DFT results

r2SCAN+rVV10 predicts that the Ca-In-Bi compound CaIn₄Bi₂ [P2₁/c] has a DOS at the Fermi level of 0.34 per eV per atom.
r2SCAN gives CaCuSi [P63/mmc] a real part ε1 of the complex permittivity for 633 nm light of -10 and an imaginary permittivity ε″ at 633 nm of 14.
r2SCAN gives V₂CS [R3̄m] an EFG Vzz (S) of 3.30 ×10²¹ V/m², an asymmetry parameter η of the S EFG tensor of 0.00, a modulus of the sulfur nuclear quadrupole coupling e²Qq/h of 5.55 MHz and a position of the highest-frequency peak in the sulfur NQR spectrum of 2.77 MHz.
r2SCAN predicts that NaRb₂AsF₆ [Fm3̄m] has a formation enthalpy of -2.69 eV atom⁻¹.
r2SCAN gives NdPS [Pnma] an energy spacing of the two uppermost valence bands of 0.00 eV.
r2SCAN predicts that the Sc-Ag-Ga compound Sc₂AgGa₂ [P4/mbm] has a second-order elastic constant C11 of 160 GPa, a second-order elastic constant C12 of 48.3 GPa, a second-order elastic constant C13 of 68.4 GPa, a second-order elastic constant C33 of 123 GPa, a second-order elastic constant C44 of 72.0 GPa and a second-order elastic constant C66 of 62.4 GPa.
r2SCAN gives the Zr-Rh-Pd compound Zr₃Rh₂Pd [Cmmm] an average Bader charge of Zr of 1.55 e, an average Bader charge of Rh of -1.63 e and an average Bader charge of Pd of -1.38 e.
r2SCAN predicts that the Y-Rh-Ga compound Y₂Rh₂Ga [Immm] has a ħω_p (intraband, unscreened) of 3.78 eV, a minimum Drude plasma frequency over polarization directions of 2.59 eV, a lowest-energy plasmon of 12.48 eV, a solar absorptance of an opaque sample of 44 %, a luminous transmittance T_lum for a 10 nm thin film of 33 % and a spectral extent of optical hyperbolicity of 0.00 eV.
HSE06 predicts that MnBiSe₂Br [C2/m] has a calculated smallest direct gap of 2.10 eV and a calculated band gap with SOC of 1.47 eV.
r2SCAN predicts that Y2Cu3GaAl4 [P-4m2] has a shear elastic modulus of 48.6 GPa, a Young's modulus E of 125 GPa, a Poisson ratio of 0.29, a theoretical density of 5.20 g/cm3, a bulk modulus of 97.4 GPa and a universal anisotropy index (5G_V/GR + KV/KR − 6) of 0.29.
r2SCAN+rVV10 gives RbIn2AcI6 [R3] a mean atoms-in-molecules (AIM) basin volume for Rb of 29.8 Å3, a mean atoms-in-molecules (AIM) basin volume for In of 33.2 Å3, a mean atoms-in-molecules (AIM) basin volume for Ac of 27.6 Å3 and a mean atoms-in-molecules (AIM) basin volume for I of 56.1 Å3.
r2SCAN gives the lithium strontium technetium nitride Li₃SrTcN₃ [R3̄] a conduction-band effective mass of 1.80 m₀.
r2SCAN+U predicts that W₂Ca₃Si₃O₁₂ [Ia3̄d] has a mean atoms-in-molecules (AIM) basin volume for Ca of 11.4 Å3, a mean atoms-in-molecules (AIM) basin volume for W of 13.2 Å3, a mean atoms-in-molecules (AIM) basin volume for Si of 2.9 Å3 and a mean atoms-in-molecules (AIM) basin volume for O of 13.6 Å3.
r2SCAN+rVV10 predicts that the 151Eu Mössbauer parameters of strontium europium telluride SrEuTe₂ [R3̄m] has an isomer shift at Eu nuclei (EuF₃ standard) of -12.4 mm/s, an eQV_zz(Eu) of 0.38 mm/s, an EFG Vzz (Eu) of 0.30 ×10²¹ V/m² and an asymmetry parameter η of the Eu EFG tensor of 0.00.
HSE06 gives ZnAcIO₆ [P312] a calculated electronic band gap of 4.08 eV.
r2SCAN+U+rVV10 gives NaYMnBr6 [P-31c] a me* (∥ ab) of 1.6 m₀.
HSE06 predicts that Li₆NBrCl₂ [C2/m] has a calculated electronic band gap of 3.64 eV.
r2SCAN gives Ca5Ag4Sn [P4/mmm] an Ag 4d orbital occupancy per atom of 9.9, an EF-referenced center of mass of the occupied Ag 4d partial DOS of -5.03 eV, a Sn 5s orbital occupancy per atom of 1.8, an EF-referenced center of mass of the occupied Sn 5s partial DOS of -7.10 eV, a Sn 5p orbital occupancy per atom of 3.6 and an EF-referenced center of mass of the occupied Sn 5p partial DOS of -1.89 eV.
r2SCAN+rVV10 gives AcSbS [P4/nmm] an average Bader charge of Ac of 1.94 e, an average Bader charge of Sb of -0.54 e and an average Bader charge of S of -1.41 e.
HSE06 gives the lithium barium osmium oxide LiBa₃OsO₆ [R3̄c] a calculated smallest direct gap of 2.76 eV.
HSE06 predicts that the protactinium iron phosphide PaFe₄P₁₂ [Im3̄] has a magnitude of the largest Pa magnetic moment within atomic spheres of 0.88 μB.
r2SCAN+U gives the yttrium cobalt platinum oxide Y₂CoPtO₆ [P2₁/c] a saturation magnetization of 0.30 T.
r2SCAN predicts that Hf2Ti3N4 [P-3m1] has a reflectance at 450 nm of 42 %, a reflectance at 550 nm of 51 %, a reflectance at 633 nm of 59 % and a reflectance at 650 nm of 59 %.
r2SCAN+U+rVV10 predicts that the lead magnesium chromium chloride PbMgCrCl₆ [Cc] has a calculated smallest direct gap of 1.43 eV and a calculated band gap with SOC of 1.29 eV.